{"compound": "sodium germanate", "space_group": "Cmc2₁", "method": "r²SCAN", "lattice thermal conductivity κ_a at 300 K from r2SCAN BTE calculations [W/m·K]": 4.31, "κ_ph(300 K) parallel to b from the Peierls–Boltzmann equation at the r²SCAN level [W/m·K]": 4.51, "lattice thermal conductivity along the c axis at 300 K (BTE, r2SCAN) [W/m·K]": 6.16, "r2SCAN BTE mean free path Λ_50 at 50% thermal conductivity accumulation at 300 K [nm]": 24.6, "isotopically pure average lattice thermal conductivity at 300 K (r2SCAN, BTE) [W/m·K]": 5.02, "four-phonon scattering fraction for heat-carrying modes at 300 K from the Boltzmann transport equation with r2SCAN [%]": 10.1}